Task: estimate the HSE06 hybrid DFT result for a (1 0 1) slab of AuCo2Hf2 (space group P4/mbm) (10.2 Å thick layer).
Answer: calculated band gap 0.0 eV

Q: What does HSE06 hybrid DFT give for a (1 1 0) slab of GaCa5 (space group P4/mmm) (10.6 Å thick layer)?
A: The calculated band gap is 0.0 eV.